Calculated properties

Formula & Symmetry & System & Functional & Remark & Result \\
\hline
rhombohedral InSe & - & sheet, layer count 1 & r2SCAN+rVV10 & doubtful: it includes the strain energy of another functional's geometry & E_f -0.60 eV atom⁻¹ \\
TaNbSb2 & Imm2 & (100) surface, 7.4 Å film & DFT (PBE) & - & calculated band gap 0.00 eV \\